the aqueous conversion of [HgBr(H2O)4]⁺ (distorted square pyramidal, singlet) to [HgBr(H2O)2]⁺ (T-shaped, singlet), balanced by liquid water by LC-ωPBE-D3(BJ)/SMD//B3LYP-D4 with no outer waters (remark: not checked against measurements) => ΔG° at 25 °C -2.5 kJ mol⁻¹
nitrogen in-diffusion at Pt(111), N coverage 10.6 nm⁻² (5 per cell), least strongly bound atom, lowest-energy adsorption site → lowest-energy subsurface site (depth ≤ 2.15 Å), others stay on the surface by BEEF-vdW + harmonic transition-state theory on rescaled rev-vdW-DF2 geometries and vibrations (remark: not checked against measurements; metastable, as a structure with two adatoms bonded lies lower) => log₁₀(k/s⁻¹) at 200 °C -2.4, log₁₀(k/s⁻¹) at 300 °C 0.3, log₁₀(k/s⁻¹) at 400 °C 2.2
adsorbed HI on Rh(111) bearing 1.3 preadsorbed 1,1,1,5,5,5-hexafluoroacetylacetonate (hfac) groups per nm², 1.57 nm² cell, hfac: hexafluoroacetylacetonate by r²SCAN+rVV10//rev-vdW-DF2 (remark: the same calculation in rev-vdW-DF2 missed its lab check on clean surfaces; the slab's lower magnetic state isn't used) => adsorption energy, with more negative values meaning stronger binding -1.15 eV
Si2H6 on Si-precovered (15.6 nm⁻²), Si-terminated NiSi2(111), lateral cell area: 1.15 nm² by rev-vdW-DF2 (remark: this method missed its lab check on clean surfaces) => adsorption energy, with more negative values meaning stronger binding -0.32 eV, ΔE_ads relative to the clean surface (positive = weaker adsorption) 0.04 eV
initially bare α-Al2O3(1-102), after replacing 6.6 O per nm² by S, A = 1.22 nm² per surface cell by r²SCAN+rVV10 (remark: a rebuilt layer, which a real surface needn't reach; from a provisional projection) => mean ICOHP of the intact Al–O back bonds before modification, for surface Al bonded to 1 S of the added atoms -4.79 eV, bond-averaged ICOHP for intact back bonds from surface Al with 1 added S to neighboring O, after modification -4.79 eV
atomic Cl adsorbed on Si-terminated tetragonal WSi2(112) precovered with 12.1 F per nm², 1.24 nm² cell by RPBE//rev-vdW-DF2 (remark: the same calculation in rev-vdW-DF2 missed its lab check on clean surfaces; the surface itself rearranges; the layer rearranges into a higher form than its reference, and a lower one may exist; the layer has a lower arrangement that the search missed; the search may have missed a lower arrangement of the layer; may include a further rebuilding of the surface) => adsorption energy, with more negative values meaning stronger binding -2.43 eV, ΔE_ads relative to the clean surface (positive = weaker adsorption) 1.06 eV
H-terminated Ge(111) (one H per surface Ge atom), etch step (*Ge)2GeF2 → the surface without it + GeF2(g) (GeF2 leaving; once the site has reacted with 1 HF), 1.25 nm² slab model by HSE06-D3(BJ)//r²SCAN+rVV10 (remark: r2SCAN+rVV10 missed its lab check on desorption) => rxn energy (to sep. products) 2.29 eV
amorphous InGaZnO_x (In/Ga/Zn molar ratio 1/2/1), Ga atom (bonded to 4 O; 3.40 Å from the defect) at interstitial H (charge +1; as a hydroxyl; nearest metals Ga at 2.5 Å, Zn at 2.5 Å, Zn at 2.6 Å, In at 2.8 Å and Ga at 3.0 Å) by LAK on r²SCAN geometries (remark: such values missed their lab check; a learned potential made the glass) => ⁷¹Ga QCC (C_Q) 14.7 MHz
otherwise bare InP(111)A-(2 × 2) surface, reaction H* + H* → H2(g) (recombinative desorption) at two bonded surface atoms (In-H and P-H), lateral cell area of 1.80 nm² by r²SCAN+rVV10 => R(H-H) in the transition-state geometry, new bond 1.21 Å, d(In–H) at the TS (bond cleaved) 1.90 Å, d(P–H) at the TS (bond cleaved) 1.65 Å, νi(TS), lower bound 1270 cm⁻¹
Ag at the (11-23)[1-100] symmetric tilt grain boundary in hcp Ru, substituting for Ru 3.1 Å from the boundary plane, one solute atom per 0.83 nm² by DFT-r2SCAN (remark: this method missed its lab check) => segregation energy from substitutional solution in bulk ruthenium (negative when the solute is bound) -0.26 eV
hafnium boride HfB2 (space group P6/mmm), Cl diffusing interstitially, parallel to [001], where diffusion is fastest, HCl and H2 partial pressures of 1 bar each, dilute-solution approximation, ignoring compound formation by PBEsol + harmonic transition-state theory on rescaled r²SCAN geometries and vibrations (remark: not checked against measurements) => log₁₀ of the permeability Φ (atoms m⁻¹ s⁻¹) at 100 °C -169.3, log₁₀ of the permeability Φ (atoms m⁻¹ s⁻¹) at 400 °C -86.1, log₁₀ of the permeability Φ (atoms m⁻¹ s⁻¹) at 800 °C -47.5
monoclinic ZrO2 (space group P21/c), point defect Au_Zr, total spin moment of 0 μB in the +1 charge state and 1 μB in the 0 charge state by DFT-r2SCAN (remark: one charge is never the lowest (negative U); this method missed its lab check) => (1+/0) donor level above the valence band 0.71 eV, (1+/0) donor level below the conduction band 3.44 eV
W(110)-(2×1) with 0.5 ML of O in threefold hollow sites, N atom (in C6H18HfN3; bonded to 2 C and Hf, and to W of the surface) of the adsorbed product of the step Hf(NMe2)4 → Hf(NMe2)3* + NMe2*, 0.88 nm⁻² coverage by PBEsol ΔSCF on r²SCAN+rVV10 geometries (remark: its lab check passed, but had no case like this; the product may have lower forms) => N 1s core-level binding energy relative to EF (calibrated against one experimental peak) 398.50 eV
gaseous Hf(NHtBu)(OMe)3, name: (tert-butylamido)trimethoxohafnium by binary-encounter-Bethe (BEB) theory on G0W0 levels//ωB97X-D3(BJ) (remark: not checked against measurements) => maximum total electron-impact ionization cross section 34.1 Å², energy of the electron-impact ionisation cross-section maximum 77 eV
amorphous oxide of Ga and Zn in the atomic ratio 1:2, O atom (bonded to 1 Ga and 2 Zn; 3.33 Å from the defect) at an O vacancy (charge +2; the missing O was bonded to 3 Zn; nearest metals Zn at 2.1 Å, Zn at 2.7 Å, Zn at 2.7 Å, Ga at 3.2 Å and Zn at 3.3 Å) by LAK on r²SCAN geometries (remark: such values missed their lab check; a learned potential made the glass; includes a lasting rearrangement of the glass) => electric quadrupole coupling constant C_Q of the O-17 nucleus 4.93 MHz
(100)-oriented Si0.5Ge0.5 in the 2×1 dimer reconstruction with one chemisorbed H at every dimer atom, F atom (in F5W; bonded to W; one of 5 alike) of the adsorbed product of the step Si-H* + WF6 → Si-WF5* + HF, 0.82 nm⁻² coverage by PBEsol ΔSCF on r²SCAN+rVV10 geometries (remark: not checked against measurements; one random arrangement of the alloy; the product may have lower forms; less sure, as electrons probably drifted into a level that the hole pulls down) => F 1s binding energy minus that of F bonded to W in gaseous WF6 -3.65 eV